OH-terminated m-HfO2(-111) (terminal OH: 2.3 nm⁻², bridging OH: 2.3 nm⁻²), surface Hf atom (bonded to 6 O and H; 1.6 Å below the adsorbate-free surface's top heavy atom) beside the adsorbed product of the step O-Hf(NEtMe)3* → O-HfH(NEtMe)2* + MeN=CHMe (earlier: Hf(NEtMe)4 binds at O-H and loses NEtMe as HNEtMe), coverage 0.76 per nm² / r2SCAN ΔSCF on r2SCAN+rVV10 geometries (remark: its lab check passed, but had no case like this; the product may have lower forms; less sure for a transition metal in a compound) / core-level Hf 4f7/2 binding-energy shift (relative to the substrate's own line): -0.04 eV / initial-state part of the Hf 4f7/2 shift (relative to the substrate's own line): -0.07 eV / final-state (screening) part of the Hf 4f7/2 shift (relative to the substrate's own line): 0.03 eV